Computed values

α-EuB3O6 by r²SCAN -> Bader volume averaged over Eu sites 14.7 Å³, Bader volume averaged over B sites 1.4 Å³, Bader volume averaged over O sites 13.6 Å³
Ta2NiSe5 (space group Cmcm) by r2SCAN+rVV10 -> Bader volume averaged over Ni sites 12.2 Å³, Bader volume averaged over Ta sites 13.0 Å³, Bader volume averaged over Se sites 27.7 Å³
Tl2InAt3 (space group Immm) by r2SCAN+rVV10 -> Bader volume averaged over Tl sites 34.1 Å³, Bader volume averaged over In sites 32.8 Å³, Bader volume averaged over At sites 53.2 Å³
Rb(H2S)(SH) (space group P-1) by r2SCAN+rVV10 -> Bader volume averaged over Rb sites 29.3 Å³, Bader volume averaged over H sites 5.8 Å³, Bader volume averaged over S sites 33.1 Å³
tetragonal SrYAu2 (space group P4/mmm) by r²SCAN -> Bader volume averaged over Sr sites 20.0 Å³, Bader volume averaged over Y sites 15.4 Å³, Bader volume averaged over Au sites 33.0 Å³
monoclinic Y4GaI5 (space group C2/m) by r2SCAN+rVV10 -> Bader volume averaged over Y sites 17.8 Å³, Bader volume averaged over Ga sites 36.2 Å³, Bader volume averaged over I sites 45.4 Å³
orthorhombic Sr2Au2Zn (space group Immm) by r²SCAN -> Bader volume averaged over Sr sites 20.6 Å³, Bader volume averaged over Au sites 33.6 Å³, Bader volume averaged over Zn sites 22.8 Å³
Ba2YV3O11 (space group P21/c) by r²SCAN -> Bader volume averaged over Ba sites 23.7 Å³, Bader volume averaged over Y sites 12.6 Å³, Bader volume averaged over V sites 7.5 Å³, Bader volume averaged over O sites 15.8 Å³